Calculated properties

| Compound | Space group | System | Functional | Remark | Result |
|---|---|---|---|---|---|
| trigonal MgPbSnSe$_{3}$(11$\bar{2}$0) surface | P3m1 | 10.3-Å-thick slab | DFT-r2SCAN | - | ionization energy 4.6 eV |
| orthorhombic Ir$_{2}$Rh | Immm | cobalt on the rhodium site, 1 out of 9 | DFT-r2SCAN | - | lattice constant a 2.706 Å; lattice constant b 3.821 Å; lattice constant c 8.090 Å; mean distance from the doped site to its 12 nearest neighbours 2.682 Å; change in volume per atom -0.546 % |
| IrBiO$_{4}$ | - | (001)-cut slab, film thickness ~7 Å, plane indexed on the ordered lattice | DFT-HSE06 | - | work function 5.6 eV |
| tetragonal FePd$_{2}$Cu(100) surface | I4/mmm | 7.8-Å-thick slab | HISS | doubtful: the cells may be in different spin or electronic states, so their differences needn't come from the stated change | net magnetic moment 1.0 μB/atom |
| hexagonal Li$_{2}$Ba$_{2}$SbBi | P$\bar{6}$m2 | - | DFT-r2SCAN | - | lattice constant a 4.966 Å; lattice constant c 9.233 Å |
| hexagonal HfZr$_{5}$O$_{6}$ | P$\bar{6}$2m | - | SCAN | doubtful: it includes the strain energy of another functional's geometry | energy of mixing from ZrO and HfO in the P-62m structure -5.637 meV/atom |
| Rb2K2Zn2SiGe | Amm2 | - | DFT-PBEsol | - | formation energy 0.0 eV/atom |
| cubic MgScRh$_{4}$ | F$\bar{4}$3m | neutral hydrogen interstitial defect, 24-site supercell | DFT-r2SCAN | - | density of states within about 0.4 eV of the Fermi level 0.694 states/eV per atom |
| ScMnRh2 | Fm-3m | (110) surface, 8.7 Å film | DFT-r2SCAN | - | surface energy 1.9 J/m2 |
| HfZr$_{2}$Ag | - | (110)-cut slab, approximately 9 Å thick, with Ti on the outermost Zr sites | DFT-r2SCAN | - | work function 3.7 eV |
| tetragonal TiVPt$_{6}$ | P4/mmm | copper on the platinum site (next to 8 Pt and 4 V), 1 out of 24 | r2SCAN+rVV10 | - | density of states within about 0.4 eV of the Fermi level 0.614 states/eV per atom; spin polarisation near the Fermi level 49.75 %; net spin moment of the cell 6.527 μB; largest spin moment on one atom 1.811 μB |
| monoclinic AgGe$_{2}$P$_{3}$ | Cc | - | DFT-HSE06 | - | theoretical band gap 0.5 eV |